r2SCAN+rVV10 gives the band of the Si-O stretch of O bonded to Hf and Si (mixed with the Hf-O stretch of O bonded to Hf and Si; one mode per cell) at the reacting site after the step O-HfCl3* + H2 → O-HfHCl2* + HCl (earlier: HfCl4 binds at O-H and loses Cl as HCl) on hydroxylated (101) face of α-cristobalite SiO2 with 4.9 OH nm⁻² present as single silanols (lateral cell size 1.6 nm²) (remark: the product may have lower forms) an average interatomic distance in the bonds that stretch of 1.617 Å, a Cartesian IFC between the bonded atoms in the bond direction of 24.3 eV/Å² and a relative weight of the specified vibration in the band of 54 %.